DFT results

We ran HSE03 on a 2D sheet of In4Ga4Se5S3 (remark: doubtful: it includes the strain energy of another functional's geometry) and found that its alloy formation energy referenced to the corresponding In8Se5S3 and Ga8Se5S3 sheets is 18.66 meV per atom.